DFT results

Calculations on SiF₂/MoSi₂(110) (tetragonal phase, Mo/Si-terminated) with rev-vdW-DF2 yield a shortest bond from adsorbate Si to surface Mo of 2.37 Å and a F-Si bond length within the adsorbate of 1.61 Å.
Calculations on SiHI₂/Si-terminated Mo₃Si(110) with an I precoverage of 5.9 nm⁻² (in-plane cell area 1.35 nm²) with rev-vdW-DF2 (remark: the layer rearranges into a higher form than its reference, and a lower one may exist) yield a shortest bond from adsorbate Si to surface Mo of 2.50 Å, a shortest bond from adsorbate Si to surface Si of 2.69 Å, a shortest bond from adsorbate H to surface Mo of 1.84 Å, a shortest bond from adsorbate I to surface Si of 3.08 Å, a longest I-Si bond length within the adsorbate of 2.56 Å and a Si-H bond length within the adsorbate of 1.64 Å.